NiTeO4 (P21/c) (start: r²SCAN) was studied in spin-polarised G0W0 from r2SCAN, where its lowest empty d level relative to the conduction band minimum (G0W0 on top of r²SCAN) equals 1.65 eV.
Sr2CuF6 (strontium copper fluoride) (Cmce) (start: r²SCAN) was studied in spin-polarised G0W0 from r2SCAN, where its lowest empty d level relative to the conduction band minimum (G0W0 on top of r²SCAN) equals 0.00 eV.
Within spin-polarised G0W0 from r2SCAN, Ni4TiGeO8 (F-43m) (start: r²SCAN) is found to have a lowest empty d level relative to the conduction band minimum (G0W0 on top of r²SCAN) of 0.19 eV.
Within spin-polarised G0W0 from r2SCAN, Rb2NiO2 (I4/mmm) (start: r²SCAN) is found to have a lowest empty d level relative to the conduction band minimum (G0W0 on top of r²SCAN) of 0.00 eV.
alpha-Fe2O3 (R-3c) (start: r²SCAN) was studied in spin-polarised G0W0 from r2SCAN, where its lowest empty d level relative to the conduction band minimum (G0W0 on top of r²SCAN) equals 0.00 eV.
MgV2O5 (magnesium vanadium oxide) (Cmcm) (start: r²SCAN) was studied in spin-polarised G0W0 from r2SCAN, where its lowest empty d level relative to the conduction band minimum (G0W0 on top of r²SCAN) equals 0.00 eV.
inverse spinel NiAl2O4 (Imma) (start: r²SCAN) was studied in spin-polarised G0W0 from r2SCAN, where its lowest empty d level relative to the conduction band minimum (G0W0 on top of r²SCAN) equals 0.41 eV.
Within spin-polarised G0W0 from r2SCAN, Sc6IrO12 (R-3) (start: r²SCAN) is found to have a lowest empty d level relative to the conduction band minimum (G0W0 on top of r²SCAN) of 0.00 eV.